SrPdAuSi<sub>2</sub> (I-4m2), -2.4% uniaxial strain parallel to [110] | vdW-DF2 | volume 21.2 Å³ per atom
lanthanum aluminate (LaAlO<sub>3</sub>) (R-3) | HSE06 | calculated band gap E<sub>g</sub> 5.74 eV; vs experiment: LaAlO3 (perovskite, R-3c): band gap 5.6 eV
Be<sub>4</sub>CdZn<sub>3</sub>Te<sub>8</sub> (P3m1) | r2SCAN | a-axis lattice constant 4.179 Å | c 27.86 Å | mass per unit volume 5.382 g/cm^3 | mean distance to the closest neighbouring atom 2.524 Å
Pt2CuAl (Pmmm) | LDA | density of states N(E) averaged over approximately E<sub>F</sub> ± 0.2 eV 0.234 states/eV per atom | relative total energy (I4/mmm phase taken as zero) 25.27 meV/atom